Simulation summary

Formula	Case	Theory	Remark	Harmonic frequency ω [cm-1]
α-cristobalite SiO2(101) with 4.9 single silanols per nm²	band of the Hf-Cl stretch of Cl bonded to Hf (the higher in wavenumber of 2 such; one mode per cell) at the reacting site after the step Ta-O-H* + HfCl4 → Ta-O-HfCl3* + HCl (earlier: TaCl5 binds at O-H and loses Cl as HCl, then H2O replaces the grafted group's Cl with OH, releasing HCl (four times)), 1.6 nm² cell	DFT (PBEsol)	such values missed their lab check in r2SCAN+rVV10; the product may have lower forms; less sure, as it couples to atoms that were held	383